With DFT (PBE), we obtain for neutral antimony on the tellurium site (site 2 of 2) in a sheet of Sb$_3$GaSe$_4$Te$_2$ (vs. pure elements, 20 atoms/cell) a ΔE$_f$ of 1.05 eV.
With SevenNet-0 (machine-learned potential), we obtain for a neutral Co-on-Ni antisite in CoNiSi4 in Pmmn (24-atom cell, from the pure elements) a ΔE$_f$ of -0.30 eV.
Calculations on a neutral silicon vacancy (site 2 of 2) in HfZrSi$_2$O$_8$ in I-4 (vs. pure elements, 24 atoms/cell) with MACE-MPA-0 (machine-learned potential) yield a ΔE$_f$ of 13.23 eV.
Calculations on a neutral tellurium self-interstitial in GaTeCl in Pnnm (vs. pure elements, 24 atoms/cell) with PBE+D3(BJ) yield a ΔE$_f$ of 1.66 eV.
With PBE+D4, we obtain for neutral arsenic on the phosphorus site (site 2 of 3) in Al$_8$P$_3$As$_5$ in Cm (vs. pure elements, 32 atoms/cell) (remark: doubtful: it includes the strain energy of another functional's geometry) a ΔE$_f$ of 0.28 eV.
Calculations on neutral lanthanum on the silver site in LaAgO$_2$ in P6$_3$/mmc (vs. pure elements, 32 atoms/cell) with r2SCAN+D4 yield a ΔE$_f$ of -1.72 eV.
Calculations on a neutral O vacancy (next to 1 Ir and 2 Ru) in WRu2IrO8 in Cmmm (24-atom cell, from the pure elements) with DFT (PBEsol) yield a ΔE$_f$ of 3.59 eV.
With DFT-LDA, we obtain for neutral silicon on the carbon site in Si$_2$CGe in Cm (biaxial ε$_∥$ = +2%, (10-10) plane in the ordered lattice's basis, cell size 32 atoms, μ$_i$ at pure-element values) (remark: doubtful: it includes the strain energy of another functional's geometry) a ΔE$_f$ of -1.88 eV.
With r2SCAN+rVV10, we obtain for a neutral H interstitial in Ta2PdS6 in C2/m (27-atom cell, from the pure elements) (remark: doubtful: it includes the strain energy of another functional's geometry) a ΔE$_f$ of 0.20 eV.
Calculations on neutral arsenic on the phosphorus site in Al$_4$SbPAs$_2$ in Pm (vs. pure elements, 32 atoms/cell) with SevenNet-l3i5+D3(BJ) (machine-learned potential) yield a ΔE$_f$ of 0.25 eV.
With WC, we obtain for a neutral scandium vacancy in ScInO$_3$ in P6$_3$/mmc (vs. pure elements, 30 atoms/cell) (remark: doubtful: it includes the strain energy of another functional's geometry) a ΔE$_f$ of 14.06 eV.
With DFT-LDA, we obtain for a neutral molybdenum vacancy (next to 6 Se) in Mo$_2$SSe$_3$ in P3m1 (vs. pure elements, 24 atoms/cell) (remark: doubtful: it includes the strain energy of another functional's geometry) a ΔE$_f$ of 5.27 eV.
Calculations on a neutral fluorine self-interstitial in K$_2$PtF$_6$ in P-3 (vs. pure elements, 27 atoms/cell) with WC (remark: doubtful: it includes the strain energy of another functional's geometry) yield a ΔE$_f$ of 0.60 eV.
Calculations on a neutral gallium vacancy in InGaAlAs$_3$ in Pmm2 (vs. pure elements, 24 atoms/cell) with DFT-LDA yield a ΔE$_f$ of 3.26 eV.
With DFT (PBEsol), we obtain for neutral platinum on the palladium site (site 3 of 3) in PdPtGe in P1 (vs. pure elements, 27 atoms/cell) a ΔE$_f$ of 0.23 eV.
With DFT (PBEsol), we obtain for neutral sulfur on the selenium site in Cd$_2$SSe in P-4m2 (32-atom supercell at +1.5% equibiaxial strain parallel to (001), pure elements as reservoirs) a ΔE$_f$ of -0.11 eV.
With AM05, we obtain for a neutral nitrogen vacancy (site 1 of 3) in Hf$_4$ZrN$_5$ in R-3m (vs. pure elements, 30 atoms/cell) (remark: doubtful: it includes the strain energy of another functional's geometry) a ΔE$_f$ of 3.65 eV.
Calculations on a neutral In interstitial in In2GaN3 in P3m1 (36-atom cell, from the pure elements) with DFT (PBE) yield a ΔE$_f$ of 4.55 eV.
With DFT (r2SCAN), we obtain for a neutral nitrogen vacancy in Nb$_2$CN in Pmm2 (vs. pure elements, 32 atoms/cell) a ΔE$_f$ of 3.54 eV.
Calculations on a neutral Pb interstitial in PbCdSnTe3 in P3m1 (24-atom cell, from the pure elements) with DFT (r2SCAN) (remark: doubtful) yield a ΔE$_f$ of 1.58 eV.
With DFT (PBE), we obtain for a neutral boron interstitial in hexagonal close-packed Ti (vs. pure elements, 36 atoms/cell) a ΔE$_f$ of -0.28 eV.
With DFT (r2SCAN), we obtain for a neutral nitrogen self-interstitial in AlN (Al-rich environment, 48 atoms per supercell) a ΔE$_f$ of 8.20 eV.
With LAK, we obtain for a neutral iodine vacancy in vacancy-ordered double perovskite Rb$_2$PtI$_6$ (vs. pure elements, 36 atoms/cell) (remark: doubtful: it includes the strain energy of another functional's geometry) a ΔE$_f$ of 0.82 eV.
Calculations on a neutral strontium self-interstitial in SrGe$_2$ in P-3m1 (Sr-rich environment, 27 atoms per supercell) with PBE+D3(BJ) (remark: doubtful: it includes the strain energy of another functional's geometry) yield a ΔE$_f$ of 2.62 eV.